Calculated properties

platinum bismuth phosphide Pt4BiP6 (C2/c, no. 15) by r2SCAN → total magnetic moment per atom 0.00 μB/atom